Computed values

Crystal; System; Theory; Remark; Segregation energy from the film's middle (negative if favorable) [eV per Gd]
a free-standing (-111) film of 6 cation layers cut from monoclinic (P21/c) Hf0.5Zr0.5O2; Hf and Zr in alternate planes, with 2 H2O taken up on each face, doped with 2 Gd for Hf and 1 O vacancy per 44 Å² cell, dopants in the outermost cation layer at the face with the higher vacuum level before doping; r2SCAN on r2SCAN+rVV10 geometries; the same calculation in r2SCAN+rVV10 missed its lab check; -0.934
free-standing (111) slab of monoclinic (P21/c) HfO₂ with 6 cation layers; 2 substitutional Gd (surface-layer Hf site) and 1 V_O per 49 Å² supercell, clean slab; one-shot HSE06 on r2SCAN+rVV10 orbitals and geometries; the same calculation in r2SCAN+rVV10 missed its lab check; -1.080